Computed values

| compound | functional | remark | E_a relative to separately adsorbed reactants [eV] |
|---|---|---|---|
| the reaction RuCl4* + AlH3* → AlH3Cl* + RuCl3* on Al/Ru-terminated RuAl(110) | rev-vdW-DF2 | this method missed its lab check; only an estimate, as no saddle converged; further bonds break past the saddle | 0.98 |